Calculated properties

With r2SCAN, we obtain for scandium zirconium carbide (Sc4Zr5C8) (P-1) a total magnetic moment per atom of 0.0 μB/atom.
With r2SCAN, we obtain for a neutral Sr vacancy in rock-salt SrO (Fm-3m) (Sr-rich) a ΔE_f of 8.2 eV.
Calculations on Ti4ZnN2 (Cmcm) with r2SCAN yield a ΔE_f of -1.3 eV/atom.
With PBEsol, we obtain for the (113) surface of MgPd5Te (P4/mmm) a vacuum work function of 4.7 eV.
Calculations on niobium oxide (Nb2O) (P-31m) with r2SCAN yield a ΔE_f of -1.3 eV/atom.
With r2SCAN, we obtain for lithium iron chromium oxide (Li2FeCr3O8) (C2/m) an elastic shear modulus of 68 GPa and an elastic modulus of 175 GPa.
With PBEsol, we obtain for Sc6Mg2B8F (P3m1) a bulk modulus of 115 GPa.
With DD-r2SCANH with spin-orbit coupling, we obtain for HgIn2GaSnP5 (C2) an E_g^dir − E_g (DD-r2SCANH) of 0.00 eV.